Simulation summary

MgCr₂Se₄ (magnesium chromium selenide) [Fd3̄m] | LDA (remark: doubtful: it includes the strain energy of another functional's geometry) | formation enthalpy: -0.6 eV per atom
CdMg3SeS3 [Pmm2] | PBEsol | Debye temperature (elastic): 273.1 K
chalcopyrite copper aluminum ditelluride(110) slab, 10.8 Å thin film | PBE+D3(BJ) (remark: doubtful: it includes the strain energy of another functional's geometry) | surface formation energy: 0.5 J m⁻²
RuCoCu2 [P3m1], (11-20) surface, 7.7 Å film | r2SCAN (remark: doubtful: it includes the strain energy of another functional's geometry) | surface formation energy: 2.2 J m⁻²
nickel germanate [Fd3̄m], neutral Hᵢ, 28-atom simulation cell, with respect to the elemental phases | r²SCAN+rVV10 (remark: doubtful: it includes the strain energy of another functional's geometry) | E_form: 2.1 eV
HfWO₄ (hafnium tungsten oxide) [Cmmm], Nb(W), 1-in-4 replacement | PBEsol | cell length a: 6.774 Å | b: 6.938 Å | unit cell dimension c: 3.034 Å | average distance from the impurity site to the 6 nearest atoms: 2.061 Å | volume change per atom: 0.464 %
TaMnSi4 [C2/m], (100) surface, 3.9 Å film | PBEsol | net magnetization: 0.4 Bohr magnetons per atom
NbWSSe₃ [P3m1], neutral Wᵢ, calculated in a cell of 24 atoms | PBE+D3(BJ) (remark: doubtful) | density of states N(E) averaged over approximately EF ± 0.4 eV: 0.342 states/eV per atom
KBe2BO3F2 [R32], neutral B vacancy, 36-atom cell | PBEsol | total spin magnetic moment of the cell: 3 μ_B | max. atomic spin moment ms: 0.746 μ_B
Cd-Al compound Cd₂Al₅ [I4/mmm], Ag(Cd), 1-in-10 replacement | r2SCAN (remark: doubtful: it includes the strain energy of another functional's geometry) | substitution energy: -0.3 eV
BaHg₂Si₂Se₇ [Pc], neutral Baᵢ, calculated in a cell of 24 atoms | PBEsol | theoretical largest spacing between adjacent energy levels near the Fermi level: 0.845 eV | theoretical energy gap between occupied and unoccupied states: 0.845 eV
Ge₃SiO₈ [C2/m], neutral V(Ge) (site 1 of 2), 48-atom simulation cell, with respect to the elemental phases | r²SCAN+rVV10 (remark: doubtful: it includes the strain energy of another functional's geometry) | E_form: 12.2 eV